Computed values

| Formula | System | Theory | Remark | ⟨τ_ph-def⁻¹⟩ at 2 THz (IFC perturbation only) [ns⁻¹] | ⟨τ_ph-def⁻¹⟩ at 3 THz (IFC perturbation only) [ns⁻¹] | ⟨τ_ph-def⁻¹⟩ at 4 THz (IFC perturbation only) [ns⁻¹] | ⟨τ_ph-def⁻¹⟩ at 6 THz (IFC perturbation only) [ns⁻¹] | ⟨τ_ph-def⁻¹⟩ at 8 THz (IFC perturbation only) [ns⁻¹] | ⟨τ_ph-def⁻¹⟩ at 12 THz (IFC perturbation only) [ns⁻¹] |
|---|---|---|---|---|---|---|---|---|---|
| 3C-silicon carbide | point defect Mn_Si, charge +1, 2 unpaired electrons, no free-carrier scattering, 1e20 defects/cm³ | HSE06 (partly with r2SCAN force constants) + T-matrix and Boltzmann transport | the same calculation in r2SCAN missed its lab check on dopants that give free carriers; the defect's scattering is probably a little low; leaves out scattering by the defect's spin or reorientation; from a small supercell, whose images affect the defect strongly | 0.077 | 0.41 | 1.4 | 7.5 | 50 | 45 |